Calculated properties

At the PBEsol level, Zr4CN2 (I4/mmm) shows a phonon resistivity ρ_ph perpendicular to c at T = 300 K of 33.72 μΩ·cm, a phonon-limited resistivity along the c axis at 300 K of 32.84 μΩ·cm, an e-ph coupling constant of 0.575 and an electron MFP at 300 K of 3.814 nm.

At the r2SCAN level, PdNiCuAl (No. 119) shows a phonon resistivity ρ_ph perpendicular to c at T = 300 K of 5.772 μΩ·cm, a phonon-limited resistivity along the c axis at 300 K of 2.845 μΩ·cm, an e-ph coupling constant of 0.154 and an electron MFP at 300 K of 25.87 nm.

According to r2SCAN, Ni2Ga2Al (No. 164) has a phonon resistivity ρ_ph perpendicular to c at T = 300 K of 5.622 μΩ·cm, a phonon-limited resistivity along the c axis at 300 K of 6.784 μΩ·cm, an e-ph coupling constant of 0.165 and an electron MFP at 300 K of 24.05 nm.

According to r2SCAN, HfPdIn2 (No. 123) has a phonon resistivity ρ_ph perpendicular to c at T = 300 K of 13.92 μΩ·cm, a phonon-limited resistivity along the c axis at 300 K of 11.87 μΩ·cm, an e-ph coupling constant of 0.261 and an electron MFP at 300 K of 12.28 nm.

At the r2SCAN level, Ta2Nb3CN4 (P3m1) shows a phonon resistivity ρ_ph perpendicular to c at T = 300 K of 16.92 μΩ·cm, a phonon-limited resistivity along the c axis at 300 K of 142.4 μΩ·cm, an e-ph coupling constant of 0.229 and an electron MFP at 300 K of 9.285 nm.

At the r2SCAN level, MoP (No. 187) (+1% (0001) biaxial strain) shows a phonon resistivity ρ_ph perpendicular to c at T = 300 K of 13.12 μΩ·cm, a phonon-limited resistivity along the c axis at 300 K of 9.604 μΩ·cm, an e-ph coupling constant of 0.281 and an electron MFP at 300 K of 10.10 nm.

According to PBEsol, CoNi2Al3 (No. 164) has a phonon resistivity ρ_ph perpendicular to c at T = 300 K of 8.670 μΩ·cm, a phonon-limited resistivity along the c axis at 300 K of 8.781 μΩ·cm, an e-ph coupling constant of 0.293 and an electron MFP at 300 K of 15.00 nm.

According to r2SCAN, Nb2Ta4Mo3 (No. 164) has a phonon resistivity ρ_ph perpendicular to c at T = 300 K of 11.87 μΩ·cm, a phonon-limited resistivity along the c axis at 300 K of 14.76 μΩ·cm, an e-ph coupling constant of 0.560 and an electron MFP at 300 K of 5.962 nm.

At the r2SCAN level, Y3Mg2Al (No. 123) (lattice parameters set to Y3Ag2Al values) shows a phonon resistivity ρ_ph perpendicular to c at T = 300 K of 75.20 μΩ·cm, a phonon-limited resistivity along the c axis at 300 K of 81.45 μΩ·cm, an e-ph coupling constant of 0.601 and an electron MFP at 300 K of 2.898 nm.

At the PBEsol level, Pt5Pd (No. 123) shows a phonon resistivity ρ_ph perpendicular to c at T = 300 K of 9.002 μΩ·cm, a phonon-limited resistivity along the c axis at 300 K of 9.981 μΩ·cm, an e-ph coupling constant of 0.449 and an electron MFP at 300 K of 5.977 nm.

At the r2SCAN level, WTi4C5 (No. 87) shows a phonon resistivity ρ_ph perpendicular to c at T = 300 K of 26.34 μΩ·cm, a phonon-limited resistivity along the c axis at 300 K of 27.16 μΩ·cm, an e-ph coupling constant of 0.546 and an electron MFP at 300 K of 5.464 nm.

According to PBEsol, SrAg2Ge2 (No. 139) (lattice parameters set to SrNi2Ge2 values) has a phonon resistivity ρ_ph perpendicular to c at T = 300 K of 7.840 μΩ·cm, a phonon-limited resistivity along the c axis at 300 K of 5.377 μΩ·cm, an e-ph coupling constant of 0.192 and an electron MFP at 300 K of 21.60 nm.

According to r2SCAN, Ti2NiAl8 (No. 123) has a phonon resistivity ρ_ph perpendicular to c at T = 300 K of 22.30 μΩ·cm, a phonon-limited resistivity along the c axis at 300 K of 47.74 μΩ·cm, an e-ph coupling constant of 0.395 and an electron MFP at 300 K of 5.925 nm.

According to r2SCAN, Hf2PdIn (No. 123) has a phonon resistivity ρ_ph perpendicular to c at T = 300 K of 39.24 μΩ·cm, a phonon-limited resistivity along the c axis at 300 K of 26.33 μΩ·cm, an e-ph coupling constant of 0.581 and an electron MFP at 300 K of 4.357 nm.

At the PBEsol level, LaSnO (No. 129) (remark: doubtful) shows a phonon resistivity ρ_ph perpendicular to c at T = 300 K of 26.08 μΩ·cm and an e-ph coupling constant of 0.532.

At the PBEsol level, TaAl (P4/nmm) shows a phonon resistivity ρ_ph perpendicular to c at T = 300 K of 20.47 μΩ·cm, a phonon-limited resistivity along the c axis at 300 K of 28.80 μΩ·cm, an e-ph coupling constant of 0.526 and an electron MFP at 300 K of 4.944 nm. Experimentally, TaAl (phase not stated) has a resistivity of 27 μΩ cm.